1. N dangling bond (backed by two Si) with added F near the interface of nitrided SiO2 on Si0.75Ge0.25(110) strained to Si, 0.2 angstroms inside the Si₀.₇₅Ge₀.₂₅ from interface 2: r²SCAN (remark: one site in one model; the defect moves or rebonds away from this site; the site was built around H, so may be tight; a lower structure may be missing; not checked against measurements) Eb (>0 bound) vs. interstitial F at 5.9 Å in a-SiO₂, EF = E_VBM(Si₀.₇₅Ge₀.₂₅) -2.44 eV, F binding energy, EF at the center of the Si₀.₇₅Ge₀.₂₅ band gap, reference interstitial F 5.9 Å into amorphous SiO₂, positive when bound -2.59 eV, F binding energy (positive if bound) relative to interstitial F 5.9 Å into amorphous SiO₂, Fermi level at the CBM of Si₀.₇₅Ge₀.₂₅ -2.87 eV
2. amorphous In-Zn oxide (In:Zn = 1:5), Zn atom (bonded to 4 O; 3.58 Å from the defect) at an O vacancy holding two H (charge +2; as one H on metal and a hydroxyl; the missing O was bonded to 2 In and 2 Zn; nearest metals Zn at 1.9 Å, Zn at 1.9 Å, In at 2.6 Å, In at 2.9 Å and Zn at 3.3 Å): r²SCAN (remark: such values missed their lab check; a learned potential made the glass) C_Q (e²qQ/h) of ⁶⁷Zn 30.3 MHz, EFG asymmetry parameter η 0.52
3. a-InZnO (In:Zn = 1:3), O atom (bonded to 4 Zn; 3.44 Å from the defect) at an O vacancy (charge +2; the missing O was bonded to 1 In and 3 Zn; nearest metals Zn at 2.4 Å, In at 2.4 Å, Zn at 2.5 Å, Zn at 2.7 Å and Zn at 2.9 Å): HSE06 on r²SCAN geometries (remark: such values missed their lab check; a learned potential made the glass) C_Q(¹⁷O) -2.21 MHz
4. gas-phase reaction RuCl₄ + HCOOH → Ru(HCOO)Cl₃ + HCl: r²SCAN-D4//ωB97X-D3(BJ) (remark: the same calculation in ωB97M-V missed its lab check on activation energies; a ground state's spin is unsure) enthalpy of the singlet transition state relative to the separated reactants at 298 K 38.0 kJ/mol
5. Ru [No. 194], Os on a lattice site (Os_Ru): r²SCAN (remark: not checked against measurements) dissolution energy of Os, referenced to bulk Os -0.03 eV
6. hydroxylated (-111) face of monoclinic-phase ZrO₂ bearing 4.5 bridging OH groups per square nanometer, Cl atom (in Cl4Ta; bonded to Ta, and to Zr of the surface; accepting an H bond from O; Cl-Ta 2.47 Å, Cl-surface Zr 2.68 Å) of the adsorbed product of the step O-H* + TaCl5 → O-TaCl4* + HCl, coverage = 0.75/nm2: PBEsol ΔSCF on r²SCAN+rVV10 geometries (remark: not checked against measurements; the product may have lower forms) Cl 2p3/2 core-electron binding-energy shift relative to molecular TaCl₅ in the gas phase, Cl bound to Ta, mean over 5 atoms -2.27 eV
7. a-InZnO (In:Zn = 2:1), O atom (bonded to 3 In and 1 Zn at 2.00 to 2.21 Å), sample 6, generated by quenching, no defect introduced: HSE06 on r²SCAN geometries (remark: such values missed their lab check; a learned potential made the glass) C_Q(¹⁷O) 3.27 MHz
8. 2H-AlN, Ni-on-Al substitution (Ni_Al), charge -2, spin 1/2, about Cs symmetry, nucleus: Al with 4 N at 1.82 to 1.91 Å, 3.17 Å from the atom with the most spin: PBEsol on HSE06 geometries (remark: the isotropic part lacks core polarization) ²⁷Al isotropic hyperfine coupling constant 4.12 MHz, axial part b of the aluminum-27 hyperfine interaction (A∥ = A_iso + 2b) 0.65 MHz
9. molybdenum at a Σ3 (112)[1-10] symmetrical tilt grain boundary in face-centered cubic copper, Cu-site substitution, solute areal density 3.19 nm⁻²: DFT-LDA (remark: the functionals differ on the solute's moment) magnetic moment of the Mo impurity 0.00 μ_B
10. amorphous Ga2O3, Ga atom (bonded to 4 O; 3.49 Å from the defect) at interstitial H (charge -1; as H on metal; nearest metals Ga at 1.5 Å, Ga at 2.6 Å, Ga at 3.4 Å, Ga at 3.4 Å and Ga at 3.5 Å): HSE06 on r²SCAN geometries (remark: such values missed their lab check; a learned potential made the glass; usually not the lowest form at this charge) gallium-71 quadrupolar coupling C_Q -22.9 MHz
11. (101) face of α-cristobalite (SiO₂) bearing 4.9 single silanols (≡Si–OH) per square nanometre, reaction Zr-O-H* + GaMe3 → Zr-O-GaMe2* + CH4 (next cycle's ligand exchange; following O-H* + ZrCl4 → O-ZrCl3* + HCl and then O-ZrCl3* + H2O → O-ZrCl2(OH)* + HCl and then O-ZrCl2(OH)* + H2O → O-ZrCl(OH)2* + HCl and then O-ZrCl(OH)2* + H2O → O-Zr(OH)3* + HCl; the grafted Zr is bonded to one O and one OH of the surface), A_cell = 1.63 nm²: HSE06-D3(BJ)//r²SCAN+rVV10 theoretical energy gap of the unreacted thin slab including surface states 7.47 eV, E_HOMO (slab, vs. vacuum, before reaction) -8.60 eV, energy of the slab's lowest unoccupied state relative to the vacuum level before reaction -1.13 eV, theoretical HOMO–LUMO gap of the thin slab at the TS (including surface states) 5.95 eV, theoretical electronic gap of the thin slab model with its surface states following the reaction and release of any volatile product 5.92 eV, highest occupied level of the slab relative to the vacuum level after the reaction and removal of any gaseous product -7.31 eV
12. reaction Rh(cod)(Cp)* → Rh(Cp)* + cod* on Rh(211) precovered with 1.1 (Cp) per nm², 1.78 nm² cell, cod: 1,5-cyclooctadiene: rev-vdW-DF2 (remark: this method missed its lab check on clean surfaces' barriers; DFT didn't follow the whole path) transition-state energy relative to the gas-phase reactant -2.04 eV
13. Ce-doped antipolar orthorhombic Pbca ZrO₂ with 12.5% of the cation sites occupied by Ce, εxx = εyy = +2% referred to the polar phase's (001) plane, this phase's own lowest-energy orientation, one SQS realization, Zr₂₈Ce₄O₆₄: r²SCAN (remark: not checked against measurements) shortest pseudocubic lattice parameter 5.019 Å, intermediate edge length of the pseudocubic cell 5.226 Å, largest pseudocubic lattice parameter 5.429 Å
14. a-GaZnO (Ga:Zn = 2:1), O atom (bonded to 2 Ga and 1 Zn; 3.91 Å from the defect) at an O vacancy (charge +2; the missing O was bonded to 2 Ga and 1 Zn; nearest metals Ga at 1.9 Å, Ga at 2.0 Å, Zn at 2.0 Å, Zn at 3.2 Å and Ga at 3.3 Å): r²SCAN (remark: such values missed their lab check; a learned potential made the glass; includes a lasting rearrangement of the glass) C_Q(¹⁷O) 5.77 MHz, EFG asymmetry parameter η 0.58
15. amorphous In-Zn oxide (In:Zn = 1:1), O atom (neighbours Zn at 2.03 Å (which has 4 O), In at 2.18 Å (4 O), In at 2.42 Å (5 O), In at 2.42 Å (6 O); 2.07 Å from the defect) at an O vacancy (charge +2; the missing O was bonded to 1 In and 2 Zn; nearest metals Zn at 2.0 Å, Zn at 2.1 Å, In at 2.2 Å, Zn at 3.4 Å and Zn at 3.6 Å): r²SCAN ΔSCF (remark: not checked against measurements; a learned potential made the glass; without the cell's charged background, about 0.2 eV higher per unit of positive charge) O 1s BE shift vs. mean O BE of the defect-free film 0.18 eV
16. gaseous BaS, name: barium monosulfide: binary-encounter-Bethe (BEB) theory on G0W0 levels//ωB97X-D3(BJ) (remark: not checked against measurements; too low, as an outer core shell is left out) electron-impact TICS at 8 eV 4.32 Å², electron-impact TICS at 10 eV 7.80 Å², electron-impact TICS at 12 eV 10.4 Å², electron-impact TICS at 15 eV 13.0 Å², electron-impact TICS at 20 eV 15.6 Å², electron-impact TICS at 30 eV 17.3 Å²
17. diamond-cubic Ge [No. 227], W on a lattice site (W_Ge), at the measured lattice, charge -1, spin 1/2, about D2d symmetry, nucleus: Ge with 4 Ge at 2.45 Å, 6.17 Å from the atom with the most spin, mean of 4 alike: HSE (remark: the isotropic part lacks core polarization) ⁷³Ge Fermi contact hyperfine interaction -1.06 MHz, ⁷³Ge axial hyperfine parameter b (defined by A∥ = a + 2b) -0.15 MHz
18. (111) face of bare nickel, ordered monolayer of the phosphonic acid C6H7O3P (R-PO(OH)2 → RPO3* + H2, R = phenyl), 4.81 molecules/nm², 2 per cell: optB88-vdW on rev-vdW-DF2 geometries (remark: not checked against measurements; noisy by about 0.05 eV) substrate workfunction (WF) before SAM deposition 5.38 eV
19. aqueous Nb–N bond scission via acid hydrolysis with H₃O⁺ in a NbO(OH)₂-NHNbO(OH)₂ cluster representing the oxidized surface of niobium nitride, explicit solvation by 3 extra waters, 1 molar etchant, hydrolytic mechanism: ωB97M-V/SMD//B3LYP-D4 (remark: this method missed its lab check; the metal has fewer neighbors than in many solids, so may react far more easily than its film; the metal may hold too few waters; ωB97M-V's barriers on metals are below measured ones; forms with a further bridge, which can be much lower, were left out) gas-phase electronic contribution to ΔG‡ at 25 °C 4.3 kJ/mol, implicit-solvent correction to the activation free energy at 25 °C 35.6 kJ/mol, ZPE contribution to ΔG‡ at 25 °C -11.1 kJ/mol, thermal enthalpy contribution to the Gibbs free energy of activation at 25 °C 2.4 kJ/mol, entropic barrier −TΔS‡ at 25 °C -6.8 kJ/mol
20. VN [No. 187], vacancy-mediated Mo diffusion, on the V sublattice, in a pair with one V vacancy: PBEsol on r²SCAN geometries (remark: not checked against measurements) solute–vacancy binding energy (positive = attractive) 0.47 eV
21. In-Ga-Zn oxide (amorphous, 2:1:2 metal atomic ratio), In atom (with a share of the trapped electrons; neighbours O at 2.22, 2.26, 2.32 and 2.35 Å; nearest metal Zn at 2.97 Å; 1.72 Å from the defect) at an O vacancy (charge 0; the missing O was bonded to 3 In and 1 Zn; nearest metals In at 1.7 Å, Zn at 1.8 Å, In at 2.1 Å, In at 2.6 Å and Zn at 3.5 Å): LAK ΔSCF on r²SCAN geometries (remark: not checked against measurements; a learned potential made the glass) In 3d BE shift vs. mean In BE of the defect-free film -0.03 eV
22. Al [No. 225], Br interstitial (Brᵢ), HBr/H₂ atmosphere at 1 bar per gas, in the absence of compound formation: PBEsol on rescaled r²SCAN geometries (remark: not checked against measurements; the small cell strains the interstitial, raising its energy) log10 of the bromine solubility (atoms per host atom) at 100 °C -65.4, log10 of the bromine solubility (atoms per host atom) at 400 °C -38.5, log10 of the bromine solubility (atoms per host atom) at 800 °C -25.9
23. otherwise adsorbate-free GaSb(110) surface, reaction H2(g) + Cl* → H* + HCl(g) (exchange with a surface group; the molecule's H atom bonds to the surface group's Cl atom, and the rest of the molecule stays on the surface) at a surface Ga atom, H on an adjacent Sb, 1.58 nm² surface cell: r²SCAN+rVV10 ZPE shift of the forward reaction barrier, from the adsorbed state -0.02 eV, ZPE correction to the transition state energy, referenced to the separated reactants 0.05 eV, zero-point correction to E_ads before reaction 0.07 eV, difference in zero-point energy between the separated products and the separated reactants (products minus reactants) 0.06 eV
24. Sb₂Te₃, recoiling Sb atom, tetradymite structure, PKA bonded to 6 Te, 140-atom supercell at 0 K, r2SCAN+rVV10 lattice, recoil along [-0.49 -0.51 1 -0.26], 24° from the nearest bond direction, impact parameter 1.3 Å with the Te atom 2.9 Å ahead, single trajectory at 13.1 eV recoil energy: HSE06 on r²SCAN geometries (remark: not checked against measurements) E_stored (relaxed defect configuration) 2.52 eV